Calculated properties

compound  symmetry  theory  E_f [eV/atom]
tetragonal Rh18Zn11B8  No. 127  r2SCAN  -0.47
cubic Ca3SbBr3  No. 221  r2SCAN+rVV10  -1.94
tetragonal YV2Si2  No. 139  r2SCAN  -0.67
rhombohedral K2TlYF6  No. 146  r2SCAN  -3.33